intermetallic VIr<sub>6</sub>Rh (P4/mmm), tungsten atom occupying a vanadium lattice site, 1 out of 4; HSE06; density of states within about 0.4 eV of the Fermi level 0.675 states/eV per atom
Cu4Ga3AlSe8 (P1); HSE06; calculated widest gap near the Fermi level 1.571 eV; calculated gap between filled and empty levels 1.571 eV
(110) intermetallic Pd<sub>4</sub>Au<sub>3</sub> surface (Immm), 11.4 Å thick film; PBEsol; work function 5.46 eV
ordered In<sub>0.25</sub>Ga<sub>0.75</sub>P<sub>0.25</sub>As<sub>0.75</sub> (R3m); PBEsol; volume 23.3 Å³/atom
(101) intermetallic ZrV<sub>2</sub>Ga<sub>4</sub> surface (I4/mmm), 8.0 Å thick film; HSE06; calculated band gap 0.00 eV
Ga5Al3Te3Se5 (P3m1), Bi substituting for Se (site 5 of 5), 1 in 15; LDA; calculated gap between filled and empty levels 0.000 eV
chromium aluminum fluoride (CrAlF<sub>6</sub>) (R-3), neutral copper interstitial, 32 atoms per supercell; N12; net spin moment of the cell 13 μB; largest spin moment on one atom 3.014 μB
intermetallic MgY<sub>3</sub>Ag<sub>4</sub> (P4/mmm), neutral magnesium vacancy, 32-atom cell, μ<sub>i</sub> = μ<sub>i</sub>(pure element); BEEF-vdW (remark: doubtful: it includes the strain energy of another functional's geometry); formation energy 1.60 eV
ordered Mg<sub>0.4</sub>Zn<sub>0.6</sub>S<sub>0.8</sub>Se<sub>0.2</sub> (Cm), neutral sulfur vacancy (site 3 of 4), 30-atom cell, μ<sub>i</sub> = μ<sub>i</sub>(pure element); r2SCAN+rVV10; formation energy 4.27 eV
gadolinium copper silicide (GdCu<sub>2</sub>Si<sub>2</sub>) (I4/mmm), (100) slab, 7.9 Å thick film; PBEsol; mean distance to the nearest neighbour 2.462 Å; distance between the film's outermost nuclei 6.201 Å; shortest distance between two atoms 2.311 Å
yttrium tantalum germanide (YTaGe) (P4/nmm), (100) slab, 10.0 Å thick film; HSE06; work function 3.83 eV
ordered SrPb<sub>2</sub>Te<sub>0.5</sub>Se<sub>2.5</sub> (C2/m); PBEsol; electron effective mass 0.18 m_e
V<sub>2</sub>W<sub>3</sub>C<sub>2</sub>N<sub>3</sub> (P3m1), antimony atom occupying a tungsten lattice site (site 3 of 3), 1 out of 12; r2SCAN; density of states within about 0.4 eV of the Fermi level 0.267 states/eV per atom
(100) intermetallic TiAl<sub>6</sub> surface (C2/m), 14.2 Å thick film; PET-MAD-S 1.6 (machine-learned potential); surface energy 1.09 J/m2
Hf6GeAs2 (P31m), neutral Ge-on-As antisite, 27-atom cell; WC; density of states within about 0.4 eV of the Fermi level 0.363 states/eV per atom
rhodium nickel silicide (RhNi<sub>3</sub>Si<sub>2</sub>) (Pmc2<sub>1</sub>), (010) slab, 20.7 Å thick film; SevenNet-l3i5 (machine-learned potential); surface energy 1.84 J/m2
intermetallic Ag<sub>6</sub>Au<sub>2</sub>Al (Immm); PET-OMAD-S (machine-learned potential); transverse speed of sound in a polycrystal 1.764 km/s; elastic Debye temperature 232.4 K
Ga4AlAs5 (I-4); PBEsol; lattice constant a 8.995 Å; lattice constant c 5.689 Å; density 4.909 g/cm³; mean distance to the nearest neighbour 2.462 Å; shortest distance between two atoms 2.459 Å
4Hb-TaSe2 (P63/mmc), Ga substituting for Ta (site 2 of 2), 1 in 12; PBEsol (remark: doubtful: it includes the strain energy of another functional's geometry); substitution energy 3.15 eV
TiPd2Sn (I4/mmm), (100) surface, 4.3 Å film; PET-OMat-S (machine-learned potential); surface energy 1.17 J/m2
intermetallic Ba<sub>2</sub>Pt<sub>5</sub>Ga<sub>4</sub> (Fmmm), zinc atom occupying a gallium lattice site, 1 out of 12; PBEsol; density of states within about 0.4 eV of the Fermi level 0.368 states/eV per atom
(001) intermetallic Ta<sub>5</sub>Ru<sub>6</sub>Pt surface (Immm), 12.7 Å thick film; HSE06 (remark: doubtful: it includes the strain energy of another functional's geometry); surface energy 3.04 J/m2
intermetallic CaNbSn (I4/mmm); PBEsol; volume 24.0 Å³/atom
(010) Y<sub>6</sub>SiTe<sub>3</sub>S<sub>2</sub> surface (C2/m), 12.2 Å thick film; HSE06; calculated band gap 0.00 eV